First-principles data

Calculations on the initial uptake of tricarbonyl(2,3-dimethylbutadiene)ruthenium after the inhibitor acetylacetone (enol) (100 Pa; a full layer wherever it stays) on uncovered Ru(0001) vs. NH2/NH-terminated amorphous Si3N4 (4.3 and 4.3 per nm² respectively) (p_precursor = 10 Pa) with transition-state theory on optB88-vdW//r2SCAN+rVV10 (no better than guessing on published processes) (remark: r2SCAN+rVV10 missed its lab check on sticking probabilities; first steps on ideal surfaces, not a film's selectivity; one patch of a glass that a learned potential made; the slab has a lower form; this approach missed its lab check on selectivity; uptake on Ru(0001) may be too high) yield a log10 of the uptake rate ratio of Ru(0001) to Si3N4 at 150 °C of -2.8, a log10 of the uptake rate ratio of Ru(0001) to Si3N4 at 250 °C of -2.7 and a log10 of the uptake rate ratio of Ru(0001) to Si3N4 at 350 °C of -2.6.